Simulation summary

We ran HSE12s on the CaCoNi2Ga4 (11-20) surface (R-3m) (slab thickness = 4.0 Å) and found that its N(E) within ~0.2 eV of EF is 0.523 states/eV per atom.
When the Ta3Te4 (0001) surface (P6_3/m) (slab thickness = 8.9 Å) is calculated with HSE06, the N(E) within ~0.2 eV of EF is 0.377 states/eV per atom.
We ran HSE06 on the Pt2Sn3 (10-11) surface (R-3c) (slab thickness = 5.6 Å) and found that its N(E) within ~0.2 eV of EF is 0.376 states/eV per atom.
We ran HSE06 on Pd2InGa (P4/mmm) and found that its N(E) within ~0.2 eV of EF is 0.289 states/eV per atom and its average vF is 9.812 10⁵ m/s.
We ran HSE12s on the (10-10) surface of NbV2 (P63/mmc) (8.7 Å film) and found that its N(E) within ~0.2 eV of EF is 0.780 states/eV per atom.
When Au3Ag2CuIn2 (Cm) is calculated with vdW-DF3-opt1, the N(E) within ~0.2 eV of EF is 0.283 states/eV per atom.
We ran HSE06 on the W4Mo3 (001) surface (C2/m) (slab thickness = 5.2 Å) and found that its N(E) within ~0.2 eV of EF is 0.952 states/eV per atom.
When the (010) surface of CoSi (P21/c) (8.7 Å film) is calculated with PBEsol, the N(E) within ~0.2 eV of EF is 0.556 states/eV per atom.